First-principles data

Within optB88-vdW, LaRhGe3 (I4mm) (+3% biaxial strain in the (110) plane, other dimensions held) is found to have a near-Fermi-level density of states (DOS, window half-width ≈ 0.2 eV) of 0.327 states/eV per atom, a strain energy per atom of 21.59 meV/atom and a mean in-plane stress σ∥ (positive = tensile) of 5.084 GPa.
Ga₂InAlP₄ (No. 156) was studied in DFT-PBEsol, where its ΔHf equals -0.36 eV atom⁻¹.
Within PET-OMat-S (machine-learned potential), Cs₃RbCl₄ (No. 139) is found to have a cell volume per atom of 36.1 Å³/atom.
B₄N₃Sb (No. 25) was studied in DFT (LDA) (remark: doubtful: it includes the strain energy of another functional's geometry), where its ΔHf equals 0.02 eV atom⁻¹.